First-principles data

Task: estimate the ωB97X-D3(BJ) result for the exchange reaction MoF6(g) + In(CH3)3(g) → Mo(CH3)F5(g) + In(CH3)2F(g).
Answer: Mo-C bond length in the first product (bond formed by the reaction) 2.11 angstrom, Mayer bond order of the first product's new molybdenum–carbon bond 1.10, Hirshfeld charge of Mo in the first product 1.07 e, newly formed In–F bond distance in product 2 1.98 angstrom, MBO of the newly formed In–F bond in product 2 0.78 and Hirshfeld (stockholder) charge on the second product's In atom 0.68 e

Task: estimate the DFT-LDA result for ZrO2, polar orthorhombic phase (Pca21) ((101) orientation, +3% biaxial strain, uniform P reversal, polar ↔ spacer layer exchange) (remark: the same calculation in r2SCAN+rVV10 missed its lab check; real films switch at far lower fields).
Answer: homogeneous-switching coercive field from the path's steepest slope, forward 4.1 MV/cm and backward intrinsic coercive field (maximum-slope estimate from the switching path) 3.9 MV/cm